Computed values

r2SCAN run on Co2N (space group Pnnm), dilute Li solute finished: solution energy of Li on the Co site = -1.52 eV, ΔH_sol(Li on Co site) at saturation = -0.68 eV, change in supercell volume on replacing one cobalt atom with lithium = 0.1 Å3